Q: What does HSE06 give for tetragonal Ca1 Pd2 Zn2 (I4/mmm)?
A: The DOS near EF (about ±0.2 eV) is 0.291 states/eV per atom.

Q: What does r2SCAN give for the tetragonal Fe1 Mo1 Ni1 Rh1 (100) surface (I-4m2) (7.3 Å thin film) (remark: doubtful)?
A: The DOS near EF (about ±0.2 eV) is 0.836 states/eV per atom, the spin polarization P close to the Fermi level is -23.12 % and the largest on-site spin moment is 3.102 μB.

Q: What does vdW-DF3-opt2 give for tetragonal Ag1 Ca3 In2 (P4/mmm) (remark: doubtful)?
A: The DOS near EF (about ±0.2 eV) is 0.513 states/eV per atom.

Task: estimate the r2SCAN result for the orthorhombic Ga5 Ni1 Pd1 Sr1 (010) surface (Imm2) (14.2 Å thin film).
Answer: DOS near EF (about ±0.2 eV) 0.395 states/eV per atom

Q: What does HSE12s give for the orthorhombic La2 Ni1 Sb1 (010) surface (Pnma) (11.2 Å thin film)?
A: The DOS near EF (about ±0.2 eV) is 0.670 states/eV per atom.

Task: estimate the HSEsol result for a (001) film of LaRuSn (about 10 Å thick (on the ordered crystal's own axes), with Y for the outermost La).
Answer: DOS near EF (about ±0.2 eV) 0.341 states/eV per atom

Q: What does PBEsol give for the tetragonal Ba1 Cu1 Ge3 (100) surface (I4mm) (9.0 Å thin film) (remark: doubtful)?
A: The DOS near EF (about ±0.2 eV) is 0.301 states/eV per atom.

Task: estimate the r2SCAN+rVV10 result for the monoclinic La2 Ni3 Si2 (100) surface (C2/m) (9.5 Å thin film).
Answer: DOS near EF (about ±0.2 eV) 0.662 states/eV per atom